We ran PBE0-D3(BJ)//ωB97X-D3(BJ) on the gas-phase dissociative electron attachment e⁻ + MgCl(OSiMe3) → MgCl⁻ + OSiMe3 (remark: not checked against measurements) and found that its E_th (thermochemical, 0 K) is 3.15 eV. We ran PBE0-D3(BJ)//ωB97X-D3(BJ) on the gas-phase dissociative ionization e⁻ + SiCl(NMe2)3 → SiCl(NMe2)2 + NMe2⁺ + 2 e⁻ (remark: not checked against measurements; a ground state's spin is unsure; the ion is taken intact, though it has a lower isomer) and found that its E_th (thermochemical, 0 K) is 12.66 eV. We ran CCSD(T)//ωB97X-D3(BJ) on ion-pair production in the gas phase (e + SiFBr2I → SiBr2I⁺ + F⁻ + e) (remark: not checked against measurements) and found that its E_th (thermochemical, 0 K) is 10.45 eV. We ran CCSD(T)//ωB97X-D3(BJ) on ion-pair dissociation of gaseous Cu(NH2) into Cu⁺ and NH2⁻ by electron impact (remark: not checked against measurements) and found that its E_th (thermochemical, 0 K) is 9.67 eV. We ran B2GP-PLYP-D3(BJ)//ωB97X-D3(BJ) on the gas-phase dissociative ionization e⁻ + GeMe3Cl → GeMe3 + Cl⁺ + 2 e⁻ (remark: not checked against measurements) and found that its E_th (thermochemical, 0 K) is 17.36 eV. When the gas-phase ion-pair formation e⁻ + ZrCpMe2 → ZrCpMe⁺ + CH3⁻ + e⁻ is calculated with CCSD(T)//ωB97X-D3(BJ) (remark: not checked against measurements), the E_th (thermochemical, 0 K) is 8.76 eV. When the EI fragmentation TaCl4(OH) + e⁻ → [OH]⁺ + TaCl4 + 2e⁻ (gas phase) is calculated with B2GP-PLYP-D3(BJ)//ωB97X-D3(BJ) (remark: not checked against measurements), the E_th (thermochemical, 0 K) is 17.37 eV. When the EI fragmentation FeBr2(CO)2 + e⁻ → [CO]⁺ + FeBr2(CO) + 2e⁻ (gas phase) is calculated with r2SCAN-D4//ωB97X-D3(BJ) (remark: not checked against measurements), the E_th (thermochemical, 0 K) is 14.67 eV.